DFT results

With optB88-vdW on rev-vdW-DF2 geometries, we obtain for an ordered monolayer of the phosphonic acid C12H27O3P (R-PO(OH)2 → RPO3H* + ½ H2, R = dodecyl) on clean Cu(111) (remark: not checked against measurements; a small difference, which magnifies errors) an incremental reaction energy per added molecule (3.64 → 4.55 nm⁻², negative if exothermic) of -3.0 eV and an incremental reaction energy per added molecule (4.55 → 5.21 nm⁻², negative if exothermic) of -2.7 eV.

With RPBE//r2SCAN+rVV10, we obtain for an inhibitor layer of 3-hexyne (bound by hexyne → C6H9* + ½ H2) on bare Mo(110) (1.54 nm² cell) (remark: r2SCAN+rVV10 missed its lab check on layers' densities and losses) a reaction energy per molecule for raising the grafting density from 0 to 0.7 nm⁻² of -2.05 eV, a reaction energy per molecule for raising the grafting density from 0.7 to 1.3 nm⁻² of -1.98 eV, a reaction energy per molecule for raising the grafting density from 1.3 to 2 nm⁻² of -1.49 eV, a reaction energy per molecule for raising the grafting density from 2 to 2.6 nm⁻² of -1.37 eV, a reaction energy per molecule for raising the grafting density from 2.6 to 3.3 nm⁻² of 0.88 eV and a reaction energy per molecule for raising the grafting density from 3.3 to 3.9 nm⁻² of 1.42 eV.

With ωB97M-V//r2SCAN+rVV10, we obtain for an inhibitor layer of benzoic acid (bound by PhCOOH + OH* → C7H5O2* + H2O) on a-SiO2 (4.1 OH/nm²) (1.45 nm² cell) (remark: r2SCAN+rVV10 missed its lab check on layers' densities and losses; one patch of a glass that a learned potential made; the slab has a lower form) a reaction energy per molecule for raising the grafting density from 0 to 0.7 nm⁻² of -0.41 eV, a reaction energy per molecule for raising the grafting density from 0.7 to 1.4 nm⁻² of -0.18 eV, a reaction energy per molecule for raising the grafting density from 1.4 to 2.1 nm⁻² of -0.04 eV, a reaction energy per molecule for raising the grafting density from 2.1 to 2.8 nm⁻² of -0.08 eV, a reaction energy per molecule for raising the grafting density from 2.8 to 3.4 nm⁻² of -0.04 eV and a reaction energy per molecule for raising the grafting density from 3.4 to 4.1 nm⁻² of 0.32 eV.

Calculations on an inhibitor layer of butanethiol (bound by BuSH + OH* → C4H9S* + H2O) on amorphous HfO2 with 6.7 OH per nm² (1.19 nm² cell) with rev-vdW-DF2//r2SCAN+rVV10 (remark: r2SCAN+rVV10 missed its lab check on layers' densities and losses; one patch of a glass that a learned potential made) yield a reaction energy per molecule for raising the grafting density from 0 to 0.8 nm⁻² of -0.12 eV, a reaction energy per molecule for raising the grafting density from 0.8 to 1.7 nm⁻² of -0.09 eV, a reaction energy per molecule for raising the grafting density from 1.7 to 2.5 nm⁻² of -0.12 eV, a reaction energy per molecule for raising the grafting density from 2.5 to 3.3 nm⁻² of -0.12 eV and a reaction energy per molecule for raising the grafting density from 3.3 to 4.2 nm⁻² of 0.55 eV.

Calculations on an ordered monolayer of the thiol C12H23F3S (R-SH → RS* + H*, R = 12,12,12-trifluorododecyl, H* on a surface anion) on bare α-Al2O3(0001) with BEEF-vdW on rev-vdW-DF2 geometries (remark: not checked against measurements; a small difference, which magnifies errors; at one density or more, includes a rearrangement of the surface; at one density or more, a surface atom has sunk, which raises the work function, and another form may be as low) yield an incremental reaction energy per added molecule (3.41 → 3.83 nm⁻², negative if exothermic) of 0.0 eV.

Calculations on an inhibitor layer of butylphosphonic acid (bound by BuPO3H2 → PC4H10O3* + ½ H2) on clean TiN(100) (1.78 nm² cell) with RPBE//r2SCAN+rVV10 (remark: r2SCAN+rVV10 missed its lab check on layers' densities and losses; its electronic state is in doubt) yield a reaction energy per molecule for raising the grafting density from 0 to 0.6 nm⁻² of -1.40 eV, a reaction energy per molecule for raising the grafting density from 0.6 to 1.1 nm⁻² of -1.96 eV, a reaction energy per molecule for raising the grafting density from 1.1 to 1.7 nm⁻² of -1.39 eV, a reaction energy per molecule for raising the grafting density from 1.7 to 2.2 nm⁻² of -1.69 eV, a reaction energy per molecule for raising the grafting density from 2.2 to 3.4 nm⁻² of -1.14 eV and a reaction energy per molecule for raising the grafting density from 3.4 to 3.9 nm⁻² of -2.28 eV.

With rev-vdW-DF2, we obtain for an ordered monolayer of the phosphonic acid C12H11O3P (R-PO(OH)2 → RPO3H* + ½ H2, R = biphenyl-4-yl) on bare W(110) (remark: not checked against measurements; a small difference, which magnifies errors) an incremental reaction energy per added molecule (3.54 → 4.04 nm⁻², negative if exothermic) of -3.5 eV and an incremental reaction energy per added molecule (4.04 → 4.72 nm⁻², negative if exothermic) of -5.1 eV.

Calculations on an inhibitor layer of (diethylamino)trimethylsilane (bound by SiMe3(NEt2) → SiC7H18N* + ½ H2) on clean Ru(0001) (1.57 nm² cell) with r2SCAN+rVV10 (remark: this method missed its lab check on layers' densities and losses) yield a reaction energy per molecule for raising the grafting density from 1.3 to 1.9 nm⁻² of -1.08 eV and a reaction energy per molecule for raising the grafting density from 1.9 to 2.5 nm⁻² of 0.21 eV.